First-principles data

Q: What does r²SCAN give for CuAg (space group P-6m2, #187) (remark: without LO-TO splitting)?
A: The top zone-centre optical mode is 207 cm-1.